{"compound": "β-Sn-type InSb", "system": "(100) slab, 11.6 Å thick layer", "method": "SevenNet-0 (machine-learned potential)", "surface energy per unit area [J/m^2]": 0.20}
{"compound": "TaNO", "space_group": "C2/m", "system": "(100) surface, 18.6 Å film", "method": "PW91", "remark": "doubtful: it includes the strain energy of another functional's geometry", "surface energy per unit area [J/m^2]": 0.98}
{"compound": "AlSc2N3", "space_group": "I4/mmm", "method": "LDA", "calculated Eg (direct) [eV]": 0.304}
{"compound": "ZnP2", "space_group": "P4_12_12", "system": "(001) slab, 18.4 Å thick layer", "method": "PBEsol", "surface energy per unit area [J/m^2]": 0.60}
{"compound": "PbSiGe2", "space_group": "R3m", "system": "Ga-on-Pb substitution, doped with 25% gallium", "method": "PBEsol", "near-Fermi-level density of states (DOS, window half-width ≈ 0.4 eV) [states/eV per atom]": 0.179}
{"compound": "GeSb2Se2Te2", "space_group": "R3m", "system": "Bi-on-Sb substitution (site 2 of 2), 1 out of 8", "method": "PBE", "remark": "doubtful: it includes the strain energy of another functional's geometry", "ΔE_sub [eV]": -0.27}
{"compound": "Cu6Sr2P5", "space_group": "I4/mmm", "system": "(101) slab, 8.1 Å thick layer", "method": "PBE", "calculated band gap Eg [eV]": 0.00}
{"compound": "ZrGeO4", "system": "(001) film, about 10 Å thick, with Se for the outermost O", "method": "r²SCAN", "ionization potential (IP) [eV]": 5.07}